magnesium cyanamide (space group R-3m, no. 166), +1% biaxial strain in the (0001) plane
functional: r²SCAN
lowest zone-centre optic mode frequency (negative when imaginary): 255.6 1/cm
mean electronic dielectric constant ε_∞: 3.197
isotropically averaged refractive index n(λ → ∞): 1.788
birefringence (n_e − n_o): 0.503

In3CuN2S2 (space group P-4m2, no. 115)
functional: r²SCAN
lowest zone-centre optic mode frequency (negative when imaginary): 62.53 1/cm

Ga3InSb4 (space group Cm, no. 8)
functional: PBEsol
lowest zone-centre optic mode frequency (negative when imaginary): 35.65 1/cm

dimagnesium carbide (space group Fm-3m, no. 225)
functional: PBEsol+SOC
lowest zone-centre optic mode frequency (negative when imaginary): 374.1 1/cm

LuFrTe2 (space group P6_3/mmc, no. 194)
functional: HSE06
lowest zone-centre optic mode frequency (negative when imaginary): 24.10 1/cm

titanite-type CaGe2O5 (space group C2/c, no. 15), -3% uniaxial strain along [010], other dimensions held
functional: PBEsol
lowest zone-centre optic mode frequency (negative when imaginary): 78.21 1/cm
mean electronic dielectric constant ε_∞: 3.852
isotropically averaged refractive index n(λ → ∞): 1.963

sodium peroxide (space group P6_3/mmc, no. 194), at 1.5 GPa
functional: PBEsol
lowest zone-centre optic mode frequency (negative when imaginary): 108.0 1/cm
mean electronic dielectric constant ε_∞: 2.706
isotropically averaged refractive index n(λ → ∞): 1.645
birefringence (n_e − n_o): 0.185

eta-Ti3N2, at 5 GPa
functional: GFN1-xTB (tight binding)
lowest zone-centre optic mode frequency (negative when imaginary): 150.1 1/cm

InBa5 (space group P4/mmm, no. 123), +1.2% biaxial strain in the (100) plane
functional: r²SCAN
lowest zone-centre optic mode frequency (negative when imaginary): 19.21 1/cm

AlInP2 (space group I-42d, no. 122), +1.5% biaxial strain in the (001) plane
functional: PBEsol
lowest zone-centre optic mode frequency (negative when imaginary): 80.65 1/cm

PtHfS4 (space group P-3m1, no. 164), -2% biaxial strain in the (0001) plane
functional: LDA
lowest zone-centre optic mode frequency (negative when imaginary): 32.81 1/cm

arsenic selenide (space group P-3m1, no. 164), +2.4% biaxial strain in the (0001) plane, other dimensions held
functional: SevenNet-l3i5+D3(BJ) (machine-learned potential)
lowest zone-centre optic mode frequency (negative when imaginary): -29.89 1/cm

Cu4PtHf (space group F-43m, no. 216)
functional: PET-OMat-S (machine-learned potential)
lowest zone-centre optic mode frequency (negative when imaginary): 95.27 1/cm

Ca4Cd4SiGe3 (space group I4mm)
functional: r²SCAN
lowest zone-centre optic mode frequency (negative when imaginary): 74.10 1/cm

Ga3AlN2Sb2 (space group Cmm2), on the lattice of Ga3AlN2As2
functional: PBEsol
lowest zone-centre optic mode frequency (negative when imaginary): -34.19 1/cm

CsBrF (space group I4/mmm, no. 139)
functional: r²SCAN
lowest zone-centre optic mode frequency (negative when imaginary): 31.58 1/cm

WMo2Se6 (space group Cm, no. 8), at 1.5 GPa
functional: HSE06+D3
lowest zone-centre optic mode frequency (negative when imaginary): 120.3 1/cm

CuRu2Ta (space group Fm-3m, no. 225)
functional: PBEsol
lowest zone-centre optic mode frequency (negative when imaginary): 155.3 1/cm

NiCo4 (space group Immm, no. 71), +2.4% biaxial strain in the (100) plane
functional: r²SCAN
lowest zone-centre optic mode frequency (negative when imaginary): 109.0 1/cm

TiIrGe (space group P-6m2), -1.5% uniaxial strain along [0001]
functional: PET-OMat-S (machine-learned potential)
lowest zone-centre optic mode frequency (negative when imaginary): 101.8 1/cm

SnCd4Se3Te2 (space group R3m, no. 160), on the lattice of Pb4SnSe3Te2
functional: PET-OMAD-S (machine-learned potential)
remark: doubtful: a control may not isolate what it is meant to, or may not be quite as described
lowest zone-centre optic mode frequency (negative when imaginary): -39.61 1/cm

GaRu3NbTi (space group Amm2, no. 38)
functional: PBEsol
lowest zone-centre optic mode frequency (negative when imaginary): 125.6 1/cm

Zn2SiGeSe6 (space group R3, no. 146), +0.75% uniaxial strain along [0001]
functional: r2SCAN+D3(BJ)
lowest zone-centre optic mode frequency (negative when imaginary): 62.57 1/cm

bixbyite indium(III) oxide (space group Ia-3, no. 206), +2.4% biaxial strain in the (001) plane
functional: r²SCAN
lowest zone-centre optic mode frequency (negative when imaginary): 98.40 1/cm
mean electronic dielectric constant ε_∞: 4.424
isotropically averaged refractive index n(λ → ∞): 2.103
experiment: unstrained In2O3 (Ia-3): electronic permittivity = 4.5; unstrained In2O3 (cubic, Tl2O3 type, Ia-3): refractive index = 2.08 (at 589.3 nm)